Computed values

At the ωB97M-V//r2SCAN+rVV10 with a CCSD(T) cluster correction level, the reaction O-AlMe2* + H2O + H2O → O-AlMe(OH)* + CH4 + H2O (co-reactant's ligand exchange; following O-H* + AlMe3 → O-AlMe2* + CH4; the grafted Al is bonded to one O and one OH of the surface) on α-cristobalite SiO2(101) with 4.9 single silanols per nm² (1.63 nm² cell) (remark: r2SCAN+rVV10 missed its lab check on barriers; other bonds change too) shows an activation energy from the adsorbed state of 0.77 eV.